According to PW6B95-D3(BJ)//ωB97X-D3(BJ), gaseous Co(Me-amd)(C2H5) (Me-amd: N,N'-dimethylacetamidinate) (remark: a ground state's spin is unsure) has an energy of the doublet relative to the quartet of 20.2 kJ/mol.